Simulation summary

The step running along the [1-11] direction on the (110) facet of cubic RuAl (Pm-3m) (unreconstructed, one layer high, from the vicinal (4 3 -1) surface with terraces 8.5 Å wide) was studied in RPBE on rescaled PBEsol geometries (remark: such dipoles came out smaller than the few measured ones), where its step dipole per period along the edge (positive values lower the work function) equals 0.080 D. Within rev-vdW-DF2, CH2CCHCCH2(ads) → CH2CCHCCH(ads) + H(ads) on Al-terminated θ-phase CuAl2(001) is found to have a TS C···H distance (bond cleavage) of 1.78 Å, a ν_imag of the transition state (magnitude, slab frozen) of 695 cm-1, a net Bader charge on the adsorbate in the activated complex of -3.62 e and a ZPE correction to the forward barrier of -0.17 eV. Within a collision-limit estimate on PBE0-D3(BJ), the gas-phase reaction [Al(OSiMe3)3]2 → 2 Al(OSiMe3)3 (remark: not checked against measurements) is found to have a log₁₀ of the upper-bound high-pressure-limit rate coefficient in s⁻¹ at 200 °C of -11.8, a log₁₀ of the upper-bound high-pressure-limit rate coefficient in s⁻¹ at 300 °C of -5.9 and a log₁₀ of the upper-bound high-pressure-limit rate coefficient in s⁻¹ at 400 °C of -1.8. Within LDA on r²SCAN+rVV10 geometries, substitutional Sc on the Ga site with a paired N vacancy at the 180° domain boundary on the (10-10) plane in wurtzite GaN (the zigzag inversion boundary IDB*, charge +1, defect at (0.333, 0.667, 0) and (-0.333, 0.333, 0) of the non-polar parent's cell, one defect per 99 Å² of wall, wall moving held flat) (remark: not checked against measurements; uncorrected for its images' field, which can attract the wall) is found to have an overall energy barrier for the domain wall to pass the defect, easier direction of 3.868 eV and a maximum cumulative energy rise as the domain wall passes the defect, harder direction of 3.880 eV. the aqueous cleavage of the Si-N bond of Si(NH2)3-NH2 (a cluster model of silicon nitride) by water (helped by acetic acid) (3 further explicit waters, etchant at 1 mol/L, associative path) was studied in ωB97M-V/SMD//B3LYP-D4 (remark: this method missed its lab check), where its E_elec(TS3, H transfer) − ΣE_elec(isolated reactants) equals -73.0 kJ mol⁻¹, its relative electronic energy of intermediate 4 (adduct, separated reactants = 0) equals -134.5 kJ mol⁻¹, its electronic energy of INT5 (adduct) relative to the isolated reactants equals -141.0 kJ mol⁻¹, its E_elec rel. to isolated reactants (TS4, Si-N breaking) equals -87.3 kJ mol⁻¹ and its ΔE_el(separated reactants → product complex) equals -175.4 kJ mol⁻¹. Within HSE06 on r²SCAN geometries, a Ga atom (bonded to 4 O; 2.80 Å from the defect) at interstitial H (charge -1; as H on metal; nearest metals In at 1.9 Å, In at 2.0 Å, Ga at 2.7 Å, Ga at 2.8 Å and Zn at 3.0 Å) in amorphous InGaZnO4 quenched at 3 K/ps (remark: such values missed their lab check; a learned potential made the glass; usually not the lowest form at this charge) is found to have a ⁷¹Ga quadrupole coupling constant (C_Q) of 24.0 MHz. A surface O atom (bonded to H and Si, and to Hf of the adsorbate; donating an H bond to O; level with the adsorbate-free surface's top heavy atom; one of 3 alike) beside intact adsorbed HfI4 on (0001)-oriented 4H-SiC with a single OH attached to every outermost silicon atom (coverage 1.02 per nm²) was studied in PBEsol ΔSCF on r²SCAN+rVV10 geometries (remark: its lab check passed, but had no case like this; an idealized termination), where its O 1s BE (vs. E_vac of the adsorbate-free surface, one-point calibration to experiment) equals 537.18 eV. Zn(C2H5)* → Zn* + C2H5* on Cu(111) was studied in r²SCAN+rVV10//rev-vdW-DF2 (remark: the same calculation in rev-vdW-DF2 missed its lab check), where its energy barrier for the surface reaction from the adsorbed initial state equals 0.90 eV. H at the Σ9 (221)[1-10] symmetric tilt grain boundary in fcc Rh (interstitial, 2.31 solute atoms per nm²) was studied in LAK + Landauer transport (remark: the same calculation in r2SCAN missed its lab check on pure metals' clean boundaries; may not be converged), where its increase in resistance-area product over the clean boundary equals 0.003 fΩ m², its resistance-area product equals 0.400 fΩ m², its average reflection probability R equals 47.6 % and its Landauer conductance divided by cross-sectional area equals 1.191 ×10¹⁵ S/m². A Ga atom (bonded to 4 O at 1.83 to 1.90 Å) in amorphous mixed oxide of indium, gallium and zinc in the atomic proportions 2:2:1 (defect-free, quenched sample 8) was studied in LAK on r²SCAN geometries (remark: such values missed their lab check; a learned potential made the glass), where its ⁷¹Ga quadrupole coupling constant (C_Q) equals -13.2 MHz. An O atom (bonded to 3 In and 1 Zn; 2.70 Å from the defect) at an O vacancy holding one H (charge -1; as H on metal; the missing O was bonded to 2 In and 2 Zn; nearest metals Zn at 1.9 Å, In at 2.1 Å, In at 2.1 Å, Zn at 2.5 Å and In at 3.2 Å) in amorphous mixed oxide of indium, gallium and zinc in the atomic proportions 5:1:6 was studied in DFT-r2SCAN (remark: not checked against measurements; a learned potential made the glass; it may ionize in a larger cell; metals trap two of the electrons, and in HSE06 such forms are almost never as stable as charge +1; without the cell's charged background, about 0.2 eV higher per unit of positive charge; with the core hole its sign may differ), where its O 1s XPS binding energy shift (initial-state approximation) referenced to the mean of all O sites in the defect-free film equals 0.28 eV and its initial-state O 1s core-level binding energy shift relative to the same atom in the defect-free structure equals 0.04 eV. the AlI* → Al* + I* step on the (111) surface of Al3Sc with mixed Al/Sc termination was studied in harmonic transition-state theory on rev-vdW-DF2 (remark: this method missed its lab check on barriers), where its log10 of the forward rate constant in s⁻¹ at 200 °C equals 12.3, its log10 of the forward rate constant in s⁻¹ at 300 °C equals 12.3, its log10 of the forward rate constant in s⁻¹ at 400 °C equals 12.3, its 300 °C reverse rate constant per site at unit coverages, log10(k/s⁻¹) equals 9.9 and its reactive sticking coefficient at 300 °C (log10) equals 0.0. the gas-phase reaction AlCl2(O2CH) → AlHCl2 + CO2 was studied in PBE0-D3(BJ) (remark: not checked against measurements), where its enthalpy of activation at 298 K (one step) equals 179.1 kJ mol⁻¹ and its S_TS − S_reactants at 298 K and 1 bar, single step equals 9 J/(mol K). Within DFT-r2SCAN, S substituting for Al at the coincidence interface of NiAl(110) with Ru(0001) (substituting on the most compressed Al site, one solute atom per 0.93 nm², matched at 8:15 surface cells, rotated by 30°, Ru strained by -0.2% and -2.2%) (remark: not checked against measurements; an idealized interface, with no sites tried inside the Ru) is found to have a segregation energy relative to a substitutional site in bulk NiAl (negative = favorable segregation) of -0.44 eV. Within DFT-r2SCAN, polar orthorhombic (Pca21) HfO2 with La on 18.8% of the cation sites and compensating vacancies on 4.69% of the O sites (stress-free, one quasi-random Hf26La6O61 cell, single domain, axis 1 the long one and 3 along the polarization as counted from fluorite) (remark: not checked against measurements; the polar phase is strongly distorted) is found to have an elastic stiffness coefficient c11 (Voigt notation) of 300 GPa, an elastic stiffness coefficient c22 (Voigt notation) of 336 GPa, an elastic stiffness coefficient c33 (Voigt notation) of 335 GPa, an elastic stiffness coefficient c23 (Voigt notation) of 124 GPa, an elastic stiffness coefficient c13 (Voigt notation) of 104 GPa and an elastic stiffness coefficient c12 (Voigt notation) of 113 GPa. A Cl atom (in C10H9ClHf; bonded to Hf, and to 3 Mo of the surface) of reacted HfCp2Cl2 (split into C10H9ClHf (on Mo), H (on Mo) and Cl (on Mo)) on bare (110)-oriented molybdenum surface (coverage 0.89 per nm²) was studied in r²SCAN ΔSCF on r²SCAN+rVV10 geometries (remark: not checked against measurements; other products may be lower), where its core-level Cl 2p3/2 binding-energy shift (relative to Cl bonded to Hf in gaseous HfCp2Cl2, after adding the adsorbate-free surface's work function) equals 0.20 eV, its initial-state part of the Cl 2p3/2 shift (relative to Cl bonded to Hf in gaseous HfCp2Cl2, after adding the adsorbate-free surface's work function) equals 2.91 eV and its final-state (screening) part of the Cl 2p3/2 shift (relative to Cl bonded to Hf in gaseous HfCp2Cl2, after adding the adsorbate-free surface's work function) equals -2.71 eV.